We ran PBE0-D3(BJ)/SMD//B3LYP-D4 on the aqueous cleavage of the Sn-O bond of Sn(OH)3-OSn(OH)3 (a cluster model of SnO2) by Cl⁻ (3 further explicit waters, etchant at 1 mol/L, a path on which the metal first binds the new group) (remark: this method missed its lab check; the metal has fewer neighbors than in many solids, so may react far more easily than its film; the metal may hold too few waters; ωB97M-V's barriers on metals are below measured ones; forms with a further bridge, which can be much lower, were left out) and found that its Gibbs energy of activation at 25 °C taken as the largest increase from the reactants or any preceding minimum is 41.1 kJ mol⁻¹ and its decadic logarithm of the Eyring–Polanyi rate per bond in s⁻¹ at 25 °C with etchant at 1 mol dm⁻³ is 5.6.
When the aqueous oxidation of the Si-P bond of SiH2(OH)-PH2 (a cluster model of phosphorus-doped silicon) by H2O2 (explicit solvation by 3 extra H2O, etchant conc. 1 M, nonconcerted oxidation, alternate mechanism to the lowest found) is calculated with ωB97M-V/SMD//B3LYP-D4 (remark: this method missed its lab check; probably too high, as this functional overestimates saddles with a long O-O bond), the Gibbs energy of activation at 25 °C taken as the largest increase from the reactants or any preceding minimum is 125.8 kJ mol⁻¹.
We ran ωB97M-V/SMD//B3LYP-D4 on Si–F bond scission by OH⁻(aq) in the Si(SiH3)3–F cluster representing a halogen-etched Si surface (no further explicit waters, etchant at 1 mol/L, associative path) (remark: this method missed its lab check; with so few waters the separated reactants lie too high, so the etchant seems too reactive) and found that its Gibbs energy of activation at 25 °C taken as the largest increase from the reactants or any preceding minimum is 30.8 kJ mol⁻¹ and its decadic logarithm of the Eyring–Polanyi rate per bond in s⁻¹ at 25 °C with etchant at 1 mol dm⁻³ is 7.4.
When aqueous Ge-O scission with HF as the etching species (GeF3-OSiH3 cluster for SiGe oxide) (1 M etchant, 3 more waters treated explicitly, associative channel) is calculated with ωB97M-V/SMD//B3LYP-D4 (remark: this method missed its lab check), the Gibbs energy of activation at 25 °C taken as the largest increase from the reactants or any preceding minimum is 44.6 kJ mol⁻¹ and the decadic logarithm of the Eyring–Polanyi rate per bond in s⁻¹ at 25 °C with etchant at 1 mol dm⁻³ is 5.0.
We ran LC-ωPBE-D3(BJ)/SMD//B3LYP-D4 on the aqueous cleavage of the Si-Si bond of SiH-Si under the dimer of a nine-atom cage cut from Si(100) and capped with H (a cluster model of silicon) by F⁻ (3 more waters included explicitly, 1 mol dm⁻³ etchant, proceeds directly with no adduct) (remark: this method missed its lab check) and found that its Gibbs energy of activation at 25 °C taken as the largest increase from the reactants or any preceding minimum is 138.9 kJ mol⁻¹ and its decadic logarithm of the Eyring–Polanyi rate per bond in s⁻¹ at 25 °C with etchant at 1 mol dm⁻³ is -11.5.
When aqueous-phase Si–Cl bond scission in SiCl3-Cl by water (aided by HF) (3 additional explicit water molecules, 1 M etchant, associative pathway, not the lowest path found) is calculated with DLPNO-CCSD(T)/CBS//B3LYP-D4 plus ωB97M-V/SMD solvation (remark: this method missed its lab check), the Gibbs energy of activation at 25 °C taken as the largest increase from the reactants or any preceding minimum is 63.9 kJ mol⁻¹.
We ran r²SCAN-D4/SMD//B3LYP-D4 on the aqueous cleavage of the Si-O bond of Si(OH)2-O in the ring Si(OH)2O(SiH2O) (a cluster model of strained SiO2) by water (helped by H3PO4) (1 M etchant, 3 more waters treated explicitly, associative channel) (remark: this method missed its lab check) and found that its Gibbs energy of activation at 25 °C taken as the largest increase from the reactants or any preceding minimum is 32.5 kJ mol⁻¹ and its decadic logarithm of the Eyring–Polanyi rate per bond in s⁻¹ at 25 °C with etchant at 1 mol dm⁻³ is 7.1.
We ran ωB97M-V/C-PCM//B3LYP-D4 on the Ge(GeH3)2(OH)-GeH3 + H2O2 reaction in water (Ge–Ge bond oxidation, Ge cluster model) (concerted oxidation with 3 additional explicit waters, etchant concentration 1 mol L⁻¹) (remark: this method missed its lab check; B3LYP-D4 and ωB97M-V disagree, so the saddle may be misplaced; probably too high, as this functional overestimates saddles with a long O-O bond; ωB97M-V's barriers for Ge and SiGe are far above those from measured etch rates) and found that its Gibbs energy of activation at 25 °C taken as the largest increase from the reactants or any preceding minimum is 157.2 kJ mol⁻¹ and its decadic logarithm of the Eyring–Polanyi rate per bond in s⁻¹ at 25 °C with etchant at 1 mol dm⁻³ is -14.7.
We ran r²SCAN-D4/SMD//B3LYP-D4 on the reaction of H3O⁺(aq) with the GaN model cluster Ga(OH)2(H2O)-NHGa(OH)2(H2O) that hydrolyzes the Ga–N bond (hydrolytic pathway, 1 M etchant, 3 added explicit waters) (remark: this method missed its lab check; the metal has fewer neighbors than in many solids, so may react far more easily than its film; the metal may hold too few waters; ωB97M-V's barriers on metals are below measured ones; forms with a further bridge, which can be much lower, were left out) and found that its Gibbs energy of activation at 25 °C taken as the largest increase from the reactants or any preceding minimum is 64.3 kJ mol⁻¹ and its decadic logarithm of the Eyring–Polanyi rate per bond in s⁻¹ at 25 °C with etchant at 1 mol dm⁻³ is 1.5.
When the aqueous cleavage of the Si-N bond of SiF3-N(SiH3)2 (a cluster model of silicon nitride) by water (helped by H2PO4⁻) (3 further explicit waters, etchant at 1 mol/L, associative path) is calculated with LC-ωPBE-D3(BJ)/SMD//B3LYP-D4 (remark: this method missed its lab check; another path, with a much lower barrier, may be taken instead; ωB97M-V's Si-N barriers are far below those from measured etch rates), the Gibbs free energy of activation ΔG‡ at 25 °C for the greatest climb from the reactants or any previously reached minimum (whether or not on the path) is 50.5 kJ mol⁻¹ and the decadic logarithm of the Eyring–Polanyi rate per bond in s⁻¹ at 25 °C with etchant at 1 mol dm⁻³ is 4.0.
When Si–C bond cleavage in the SiC or SiCO cluster model Si(CH2SiH3)F2-CH2SiH3 by HF2⁻ in aqueous solution (1 M etchant, 3 more waters treated explicitly, associative channel) is calculated with LC-ωPBE-D3(BJ)/SMD//B3LYP-D4 (remark: this method missed its lab check), the Gibbs energy of activation at 25 °C taken as the largest increase from the reactants or any preceding minimum is 145.9 kJ mol⁻¹ and the decadic logarithm of the Eyring–Polanyi rate per bond in s⁻¹ at 25 °C with etchant at 1 mol dm⁻³ is -12.8.
When the wet-etch step in which aqueous OH⁻ breaks the Si-H bond of the silicon model cluster Si(SiH3)(OH)2-H (3 additional explicit water molecules, 1 M etchant, associative pathway, not the lowest path found) is calculated with ωB97M-V/SMD//B3LYP-D4 (remark: this method missed its lab check), the Gibbs energy of activation at 25 °C taken as the largest increase from the reactants or any preceding minimum is 42.2 kJ mol⁻¹.
When the aqueous cleavage of the Si-C bond of SiF3-CH2SiH3 (a cluster model of SiC or SiCO) by acid hydrolysis with H3O⁺ (3 further explicit waters, etchant at 1 mol/L, an alternative to the lowest path found, associative path) is calculated with r²SCAN-D4/SMD//B3LYP-D4 (remark: this method missed its lab check; probably too high, as the hydronium must stay beside the bond), the Gibbs energy of activation at 25 °C taken as the largest increase from the reactants or any preceding minimum is 166.6 kJ mol⁻¹.
We ran r²SCAN-D4/SMD//B3LYP-D4 on Si–Ge bond cleavage in SiH(GeH3)(OH)-GeH3 (a cluster model of SiGe) by F⁻ in aqueous solution (1 M etchant, 3 more waters treated explicitly, associative channel) (remark: this method missed its lab check; ωB97M-V's barriers for Ge and SiGe are far above those from measured etch rates) and found that its Gibbs energy of activation at 25 °C taken as the largest increase from the reactants or any preceding minimum is 36.4 kJ mol⁻¹ and its decadic logarithm of the Eyring–Polanyi rate per bond in s⁻¹ at 25 °C with etchant at 1 mol dm⁻³ is 6.4.
When the oxidation of the Si–H bond in the silicon cluster model Si(SiH3)3–H by ClO⁻ in aqueous solution (3 more waters included explicitly, 1 mol dm⁻³ etchant, oxidation proceeds stepwise) is calculated with ωB97M-V/C-PCM//B3LYP-D4 (remark: this method missed its lab check), the Gibbs energy of activation at 25 °C taken as the largest increase from the reactants or any preceding minimum is 96.7 kJ mol⁻¹ and the decadic logarithm of the Eyring–Polanyi rate per bond in s⁻¹ at 25 °C with etchant at 1 mol dm⁻³ is -4.1.
We ran LC-ωPBE-D3(BJ)/SMD//B3LYP-D4 on the H2SO4-facilitated splitting of the Si–N linkage of Si(NH2)2F-NHSiH3 (a molecular model of silicon nitride) by water in aqueous media (1 M pre-complexed etchant, +3 explicit H2O, associative route, alternative to the lowest route found) (remark: this method missed its lab check; ωB97M-V's Si-N barriers are far below those from measured etch rates) and found that its Gibbs energy of activation at 25 °C taken as the largest increase from the reactants or any preceding minimum is 76.5 kJ mol⁻¹.